First-principles data

free-standing HfO2 slab (parent phase: tetragonal P42/nmc, orientation: (001), cation layers: 6), NH3 adsorbed on both surfaces at 2 per 25 Å² each, indexed to lattice parameters 3.6, 3.6 and 5.2 Å | r2SCAN+rVV10 (remark: not checked against measurements; the lowest empty level may be a vacuum state; it may have no barrier to the lower form; sensitive to the arrangement of H; only metastable; the k-mesh can miss a band edge) | E_vac − E_CBM averaged over both faces 0.55 eV | calculated band-gap energy (counting any surface states) 3.78 eV
β-Si3N4 (P63/m), Cd on Si's site, net spin 1 μB at charge -1 and 0 μB at charge -2 | HISS (remark: this method missed its lab check) | charge-state transition level (1-/2-) referenced to the VBM 1.93 eV | charge-state transition level (1-/2-) under the CBM 4.69 eV
a-InGaZnO4 cooled at a rate of 3 × 10¹² K/s, O atom (bonded to 1 In, 1 Ga and 1 Zn; 3.31 Å from the defect) at an O vacancy holding one H (charge -1; as H on metal; the missing O was bonded to 2 In, 1 Ga and 1 Zn; nearest metals In at 1.3 Å, In at 2.1 Å, Ga at 2.3 Å, Zn at 2.7 Å and Ga at 3.4 Å) | r²SCAN (remark: such values missed their lab check; a learned potential made the glass; metals trap two of the electrons, and in HSE06 such forms are almost never as stable as charge +1) | C_Q(¹⁷O) 4.26 MHz | electric-field-gradient (EFG) asymmetry η 0.45
gaseous As(NMe2)2, name: bis(dimethylamido)arsenic | ωB97X-D3(BJ) | ZPVE 4.488 eV
bare (-111) surface of monoclinic ZrO2, W atom (in F5W; bonded to 5 F, and to 2 O of the surface) of reacted WF6 (split into F5W (on O and Zr) and F (on Zr)), at a coverage of 0.75/nm² | r2SCAN on r2SCAN+rVV10 geometries (remark: other products may be lower; less sure, as electrons probably drifted into a level that the hole pulls down) | Bader charge on core-ionised W, counting the hole's positive charge 3.08 e | gain in QTAIM electron population of the adsorbate due to the core hole (exaggerates the charge transfer) 0.66
perovskite SrTiO3 supercell of 8 formula units with 2 Ti replaced by Al and 1 O removed, lowest arrangement found, stress-free, space group Amm2 | r2SCAN+rVV10 (remark: not checked against measurements; its symmetry isn't settled) | calculated band-gap energy 2.03 eV
the gas-phase dissociative ionization e⁻ + GeMe(OH)3 → GeMe(OH)2 + OH⁺ + 2 e⁻ | PBE0-D3(BJ)//ωB97X-D3(BJ) (remark: not checked against measurements) | thermochemical threshold at 0 K 17.35 eV
Ca3Au4 (R-3), r2SCAN structure | r2SCAN + Boltzmann transport with a constant relaxation time (remark: this method missed its lab check on Hall coefficients for a constant mean free path) | low-field Hall coefficient R0 for H ∥ a at T = 295 K -2.33 ×10⁻¹⁰ m³/C | ordinary weak-field Hall coefficient at 295 K with the field along the c axis (negative for electron-like carriers) -4.92 ×10⁻¹⁰ m³/C | 295 K ordinary Hall coeff. (low field, avg. over directions, − for electrons, + for holes) -3.20 ×10⁻¹⁰ m³/C
interstitial O in amorphous In-Ga-Zn oxide (In:Ga:Zn = 1:1:4), at a site where it rests at charge 0 as a peroxide ion, with O bonded to Zn at 2.09 Å, Zn at 2.48 Å, In at 2.58 Å, and O bonded to Zn at 2.07 Å, In at 2.20 Å, In at 2.23 Å | HISS (remark: a learned potential made the glass; not checked against measurements, and a related check on crystals missed; one site in one model) | charge-state transition level (0/2-) under the CBM 1.42 eV | charge-state transition level (0/2-) referenced to the VBM 1.86 eV
(20-21) twin boundary in WC-type TaN | RPBE (remark: not checked against measurements; a lower structure may exist) | GBE (grain boundary energy) 2.208 J/m^2
N-doped amorphous Ga-Zn-O (one N_O, Ga:Zn = 1:1), for EF at the conduction band minimum and ½N2 and ½O2 reservoirs, at the oxygen site formerly bound to gallium at 1.80 and 1.83 Å and zinc at 1.95 Å | HSE (remark: a learned potential made the glass; not checked against measurements, and a related check on crystals missed; one site in one model) | charged-state formation energy (q = +1) 5.98 eV | charged-state formation energy (q = -1) 3.81 eV
the reaction CH3CH2C(O)CHCHCHCHCH* + O* → CH3CH2C(O)CHCHCCHCH* + OH* on Mo(110) | harmonic transition-state theory on r2SCAN+rVV10//rev-vdW-DF2 (remark: the same calculation in rev-vdW-DF2 missed its lab check on barriers) | lg(kf/s⁻¹) at 200 °C, site-normalised, unit coverages -2.4 | lg(kf/s⁻¹) at 300 °C, site-normalised, unit coverages 0.3 | lg(kf/s⁻¹) at 400 °C, site-normalised, unit coverages 2.2 | lg(k_rev/s⁻¹) at 300 °C, site-normalised, unit coverages 5.6
single Sc adatom on the Al-terminated (111) surface of C15-Al2Sc, unreconstructed, termination with the lowest surface energy | GGA-PBEsol (remark: the same calculation in r2SCAN missed its lab check on pure metals' adatoms) | migration barrier 1.89 eV | Ea of diffusion, formation energy included, stoichiometric crystal at 300 °C 2.26 eV
gas-phase ligand exchange Ir(C2H4)2Cp + AlH3 → IrH(C2H4)2 + AlH2Cp | ωB97X-D3(BJ) | entropy of reaction at 298 K and 1 bar 49.1 J/(mol K) | ΣZPE(products) − ΣZPE(reactants) -0.3 kJ mol⁻¹
Si(001)-(2×1):H surface, apart from the reacting sites, reaction SiH2Cl2(g) → SiHCl2* + H* (dissociative adsorption) at neighbouring atoms of two dimers in one row (bare Si and bare Si), 2.36 nm² supercell | transition-state theory on HSE06-D3(BJ)//r2SCAN+rVV10 (remark: r2SCAN+rVV10 missed its lab check on barriers; a barrierless path may exist) | log10 of the rate in s⁻¹ per unoccupied site for gas-phase reactant at 1 Torr crossing the barrier at 600 °C 4.3 | log10 of the rate in s⁻¹ per unoccupied site for gas-phase reactant at 1 Torr crossing the barrier at 800 °C 4.0 | log10 of the rate in s⁻¹ per unoccupied site for gas-phase reactant at 1 Torr crossing the barrier at 1000 °C 3.8 | log10 of the rate constant in s⁻¹ from the adsorbed state at 400 °C 11.8 | log10 of the rate constant in s⁻¹ from the adsorbed state at 600 °C 12.0 | log10 of the rate constant in s⁻¹ from the adsorbed state at 800 °C 12.1
the gas-phase reaction Al(CH3CH(CH3)O)(CH3)2 + Si(CH3)(OSiH3)3 → Al(CH3)3 + Si(OSiH3)3(OCH(CH3)2), second reactant: a molecular model of a methyl; surface modeled: a low-k organosilicate | PW6B95-D3(BJ)//ωB97X-D3(BJ) (remark: not checked against measurements) | enthalpy of reaction at 298 K 34.4 kJ mol⁻¹